Computed values

At the ωB97X-D3(BJ) level, the association complex formed by SnCl2 and Al(CH3)3 in the gas phase before they exchange ligands to yield Sn(CH3)Cl and Al(CH3)2Cl (in the singlet electronic state) shows an entropy relative to the separated reactants at 298 K and 1 bar of -152.5 J/(mol K), a r(Sn–Al) for the extra bond linking the two reactants of 2.85 Å, a Mayer bond order (MBO) of the additional Sn–Al bond linking the reactants of 0.29 and a net charge of the first reactant fragment from Hirshfeld population analysis of -0.03 e.

At the ωB97X-D3(BJ) level, the product complex of the gas-phase protolysis IrF6 + (CH3)3CNH2 → Ir((CH3)3CNH)F5 + HF (multiplicity = 4) shows an entropy relative to the separated reactants at 298 K and 1 bar of -132.0 J/(mol K), a net charge of the first reactant fragment from Hirshfeld population analysis of -0.48 e and a total spin population on the atoms of the first reactant of 2.11.

According to ωB97X-D3(BJ), the product complex of the gas-phase reaction Hf(CH3O)3Cp + HOSiH2OSiH2OH → Hf(OSiH2OSiH2OH)(CH3O)2Cp + CH3OH (singlet; path: direct proton transfer from the second OH; second reactant: a molecular model of a pair of neighbouring silanols; surface modeled: silica) has an entropy relative to the separated reactants at 298 K and 1 bar of -250.6 J/(mol K) and a net charge of the first reactant fragment from Hirshfeld population analysis of 0.23 e.

According to ωB97X-D3(BJ), the reactant complex of the gas-phase reaction Hf(N(CH3)2)3Cp + HOSiH2OSiH2OH → Hf(OSiH2OSiH2OH)(N(CH3)2)3 + CpH (singlet; path: proton relay through the neighboring OH; second reactant: a molecular model of a pair of neighbouring silanols; surface modeled: silica) has an entropy relative to the separated reactants at 298 K and 1 bar of -251.6 J/(mol K), a r(N–Si) for the extra bond linking the two reactants of 1.96 Å, a Mayer bond order (MBO) of the additional N–Si bond linking the reactants of 0.61 and a net charge of the first reactant fragment from Hirshfeld population analysis of 0.14 e.